DFT results

Formula & Space group & Case & Theory & Remark & Result \\
\hline
amorphous In-Ga-Zn oxide (In:Ga:Zn = 4:2:3) & - & O atom (bonded to 1 In, 1 Ga and 1 Zn; 3.29 Å from the defect) at an O vacancy (charge 0; the missing O was bonded to 2 In and 1 Zn; nearest metals In at 1.8 Å, Zn at 2.0 Å, In at 2.1 Å, In at 3.5 Å and Ga at 3.5 Å) & r2SCAN & not checked against measurements; a learned potential made the glass; with the core hole its sign may differ & ΔE$_B$(O 1s, initial state) with respect to the pristine-film O average -0.19 eV; O 1s BE shift (initial state only, same atom, defective minus pristine) 0.06 eV \\
a single Ag adatom at a B step (with a triangular microfacet) of Al(111) & - & - & transition-state theory on r2SCAN+rVV10 & this method missed its lab check on barriers; the prefactor is assumed, and may be tenfold off; only a scale, as the barrier is under 3 kT & k$_{ex}$,down per path (T = 100 °C) 1e+11 s⁻¹; k$_{ex}$,down per path (T = 250 °C) 2.1e+11 s⁻¹; k$_{ex}$,down per path (T = 400 °C) 3.3e+11 s⁻¹ \\
gallium mononitride (GaN) & - & $\mathrm{Cd_{Ga}}$-$\mathrm{Si_{Ga}}$ associate, charge +1, spin 1/2, about C1 symmetry, nucleus: Si with 4 N at 1.74 to 1.80 Å, part of the defect, 3.92 Å from the atom with the most spin & r2SCAN on HSE06 geometries & - & spin density integrated over the atom's Voronoi cell 0.000 electrons \\
dissociation of adsorbed Si$_3$H$_8$ into adsorbed SiH$_3$SiH$_2$ and SiH$_3$ on the Si-terminated NbSi$_2$(10-12) surface precovered with 13.7 silicon atoms per nm² & - & 1.53 nm² of surface per periodic cell & harmonic transition-state theory on r2SCAN+rVV10//rev-vdW-DF2 & the same calculation in rev-vdW-DF2 missed its lab check on clean surfaces' barriers; the layer has a lower arrangement that the search missed & log10 k$_f$(200 °C) in s⁻¹ 3.4; log10 k$_f$(300 °C) in s⁻¹ 4.9; log10 k$_f$(400 °C) in s⁻¹ 6.0; common logarithm of the rate constant of the back reaction in s⁻¹ per site, at 300 °C and unit coverages -5.9; log10 γ at 300 °C, γ = reaction probability per gas-surface collision -6.9 \\
hydroxylated α-Al2O3(0001), with 15.3 bridging OH per nm² & - & surface O atom (bonded to 2 Al, and to In of the adsorbate; level with the adsorbate-free surface's top heavy atom; one of 2 alike) beside the adsorbed product of the step O-H* + O-InMe2* → (O)2InMe* + CH4 (earlier: InMe3 binds at O-H and loses Me as CH4), coverage 0.73 per nm² & r2SCAN on r2SCAN+rVV10 geometries & the product may have lower forms & atoms-in-molecules (AIM) charge on O in the ground state -1.50 e; final-state Bader charge of O, including the core-hole charge -0.87 e; spread of the O 1s initial-state shifts across like atoms (highest minus lowest) 0.05 eV \\
adsorbed W monomer on compressively strained Ag(111) (3%, biaxial) & - & - & PBEsol & the same calculation in r2SCAN+rVV10 missed its lab check on metal adatoms & ΔE$_{ads}$ from the free atom (negative = exothermic) -2.601 eV \\
C & Fd-3m & Be on C's site next to Mg on C's site, in its lowest form at each charge & r2SCAN & - & relaxation volume in charge state 0 10.6 Å³; dE_f/dε for biaxial strain in the (001) plane, tension positive, q = 0 -532 meV/%; strain derivative of the defect formation energy for uniaxial stress along [110] (tensile strain positive), charge state 0, minimum over defect orientations -302 meV/%; dE_f/dε for uniaxial stress ∥ [110] (ε > 0 in tension, q = 0, max. over orientations) -223 meV/% \\
cubic nickel disilicide (NiSi$_2$) & Fm-3m, cubic & dissolved Sc, rich limits from the elemental reference phases or the onset of spontaneous vacancy formation, neglecting secondary compound phases & r2SCAN & this method missed its lab check; this route is in doubt & equilibrium activation energy for diffusion by the Ni vacancy mechanism, relative to its most stable site (Ni-rich limit) 7.07 eV; activation energy for Ni-vacancy-mediated diffusion at equilibrium under Si-rich conditions, referenced to the most stable site 6.23 eV \\
N_O near the SiO$_2$/Al$_{0.25}$Ga$_{0.75}$N heterointerface on the polar faces & - & 5.5 Å inside the a-SiO$_2$ layer, measured from interface 2 with the N-face (000-1) of Al$_{0.25}$Ga$_{0.75}$N, site bonded to 2 Si atoms & HSE06 & one site in one model; its depth differs with its charge & net magnetic moment (spin only) in charge state -1 0.00 μB; shortest bond distance from the N atom, to a neighbouring Si, charge state -1 1.686 Å; intrinsic atomic orbital (IAO) partial charge of N in charge state -1 -1.15 e \\
short-circuited bottom SrRuO$_3$(001) (SrO-terminated) / tetragonal P4mm BaTiO$_3$(001) / top SrMoO$_3$(001) (SrO-terminated) capacitor & - & 17 cation planes thick, ending in TiO2, cubic perovskite SrRuO3 and cubic perovskite SrMoO3 strained to fit the film, abrupt single-domain model, polarized away from the top interface, planes counted from the interface that the polarization points away from & r2SCAN+rVV10 & not checked against measurements & out-of-plane polar cation–anion displacement in cation layer 1 0.14 Å; out-of-plane polar cation–anion displacement in cation layer 2 0.13 Å; out-of-plane polar cation–anion displacement in cation layer 3 0.13 Å; out-of-plane polar cation–anion displacement in cation layer 4 0.12 Å; out-of-plane polar cation–anion displacement in cation layer 5 0.13 Å; out-of-plane polar cation–anion displacement in cation layer 6 0.11 Å \\
HfO$_2$/SiO$_2$ on Si$_{0.5}$Ge$_{0.5}$(001) pseudomorphically strained to Si & - & Si atom (bonded to 3 O at 1.62 to 1.67 Å and 1 Si at 2.50 Å; 1.4 Å from the defect's centre; 2.4 Å into the amorphous SiO2 from the Si0.5Ge0.5/SiO2 interface at the channel's upper face) at an O vacancy (charge 0; 2.3 Å into the amorphous SiO2 from the Si0.5Ge0.5/SiO2 interface at the channel's upper face) in a stack & HSE06 ΔSCF & atoms' shifts narrowly missed their lab check; one small model of the interface; the alloy is an ordered stand-in; the frozen core made Si's shifts 12% too large in test molecules & Si 2p core-level shift relative to the same atom in the defect-free structure -0.68 eV \\
3C-SiC & F-43m & Ag on Si's site, 3C polytype, charge +1, spin 1, about C3v symmetry, nucleus: Si with 4 C at 1.87 to 1.89 Å, 3.76 Å from the atom with the most spin, mean of 3 alike & HSE06 & the isotropic part lacks core polarization & smallest-magnitude principal value of the ²⁹Si hyperfine tensor -3.20 MHz; ²⁹Si A-tensor principal component of second-largest magnitude -3.44 MHz; ²⁹Si A-tensor eigenvalue of greatest magnitude -4.13 MHz \\